r²SCAN + spin-orbit coupling predicts that Rb4U3SnS12 (space group Im-3m) has a spin splitting of the valence band of 0.00 meV, a valence-band linear Rashba/Dresselhaus spin-splitting coefficient of 0.00 eV Å, a magnitude of the conduction-band spin splitting of 0.00 meV and a linear spin-splitting coefficient of the conduction band of 0.00 eV Å.

r²SCAN + spin-orbit coupling gives Cs<sub>3</sub>Cd<sub>2</sub>Br<sub>2</sub>Cl<sub>5</sub> (space group I4/mmm) a spin splitting of the valence band of 0.00 meV, a valence-band linear Rashba/Dresselhaus spin-splitting coefficient of 0.00 eV Å, a magnitude of the conduction-band spin splitting of 0.00 meV and a linear spin-splitting coefficient of the conduction band of 0.00 eV Å.